formula; symmetry; case; method; remark; result
beta-Si3N4; P63/m; C on N's site, on the 2c site with 3 Si neighbours at a mean 1.73 Å; r²SCAN; -; "nearest-neighbor C-N distance (charge state +1) 1.67 Å; off-center displacement of C (charge state +1) 0.62 Å"
w-aluminum nitride; -; substitutional carbon impurity at the aluminum site (C_Al); r²SCAN; -; "nearest-neighbor C-N distance (charge state +1) 1.57 Å; off-center displacement of C (charge state +1) 0.02 Å; nearest-neighbor C-N distance (charge state 0) 1.48 Å; off-center displacement of C (charge state 0) 0.63 Å; nearest-neighbor C-N distance (charge state -1) 1.56 Å; off-center displacement of C (charge state -1) 0.98 Å"
YAl3N4; #8; substitutional carbon impurity at the aluminum site (C_Al), ordered alloy, Wyckoff position 2a, coordinated by 4 N at an average distance of 1.96 Å; HSE06; -; "nearest-neighbor C-N distance (charge state +1) 1.35 Å; off-center displacement of C (charge state +1) 0.87 Å; nearest-neighbor C-N distance (charge state -1) 1.36 Å; off-center displacement of C (charge state -1) 1.20 Å"
h-BN; P63/mmc; interstitial C; r²SCAN+rVV10; this charge state isn't settled; nearest-neighbor C-N distance (charge state 0) 1.47 Å